Computed values

formula & space group & system & method & volume [Å³ per atom] \\
\hline
Ba$_3$Cu$_3$SiGe$_2$ & R32, no. 155 & - & DFT-PBE & 26.1 \\
Ca$_3$ScCoO$_6$ & R-3c, no. 167 & - & PBE+U & 11.8 \\
Si$_2$CGe & P3m1, no. 156 & +1.5% uniaxial strain along [1-100] & CHGNet 0.3.0 (machine-learned potential) & 14.6 \\
LiBiV$_4$O$_{12}$ & P-1, no. 2 & at 5 GPa & DFT-r2SCAN & 11.3 \\